{"compound": "FeMoO4 (ferrous molybdate)", "space_group": "P2/c, no. 13", "system": "start: r²SCAN+U", "method": "DFT (r2SCAN+U)", "Hubbard-corrected r2SCAN band gap underlying one-shot GW [eV]": 0.79}